Simulation summary

Q: What does DFT (r2SCAN) give for a tin substitutional on silicon in tetragonal Si2W (biaxial ε∥ = +2% on (001), 25% Sn)?
A: The DOS within ~0.4 eV of EF is 0.132 states/eV per atom.

Task: estimate the DFT (PBEsol) result for a neutral C vacancy (next to 3 Hf, 1 Nb and 2 Ta) in Hf2TaNbC4 in P2/m (32-atom cell).
Answer: DOS within ~0.4 eV of EF 0.290 states/eV per atom

Q: What does DFT (PBEsol) give for neutral interstitial aluminum in Hf-Al compound Hf2Al3 in Fdd2 (calculated in a cell of 30 atoms)?
A: The DOS within ~0.4 eV of EF is 0.433 states/eV per atom.

Task: estimate the revTPSS result for the tantalum aluminum boride TaAlB4 in Pmmm.
Answer: DOS within ~0.4 eV of EF 0.193 states/eV per atom

Q: What does DFT (PBEsol) give for In substituting for Sn in a sheet of SnO (25% In) (remark: doubtful: the average over energy may be far from the value at the Fermi level itself, and can even change the other way)?
A: The DOS within ~0.4 eV of EF is 0.354 states/eV per atom.

Q: What does DFT (PBEsol) give for an antimony substitutional on germanium in CGeSi2 in R3m (1 out of 7)?
A: The DOS within ~0.4 eV of EF is 0.233 states/eV per atom.

Q: What does rVV10 give for a lanthanum substitutional on barium in barium platinum silicide BaPtSi3 in I4mm (1 out of 5)?
A: The DOS within ~0.4 eV of EF is 0.327 states/eV per atom.

Q: What does DFT (PBEsol) give for a niobium substitutional on hafnium (next to 6 C) in C3Hf4N in Pm-3m (1 out of 16)?
A: The DOS within ~0.4 eV of EF is 0.207 states/eV per atom.

Q: What does DFT (PBEsol) give for neutral silicon on the vanadium site in cubic SiV3 (calculated in a cell of 32 atoms)?
A: The DOS within ~0.4 eV of EF is 1.049 states/eV per atom.

Q: What does DFT (PBE) give for a zinc substitutional on aluminum (site 3 of 5) in Ni-Cu-Al compound NiCuAl5 in R3m (1 out of 20)?
A: The DOS within ~0.4 eV of EF is 0.384 states/eV per atom.

Task: estimate the DFT (PBE) result for the scandium niobium boride ScNbB4 in Pmmm.
Answer: DOS within ~0.4 eV of EF 0.133 states/eV per atom

Q: What does DFT (PBE) give for a bismuth substitutional on germanium in calcium palladium germanide CaPd2Ge2 in I4/mmm (at a (001) biaxial strain of -1.5% (ordered structure's axes), site fraction 1/10)?
A: The DOS within ~0.4 eV of EF is 0.534 states/eV per atom.